Computed values

Crystal & System & Method & Remark & Top optical phonon [cm⁻¹] \\
\hline
TiN & -2% uniaxial strain parallel to [001] & PBE & without LO-TO splitting & 566 \\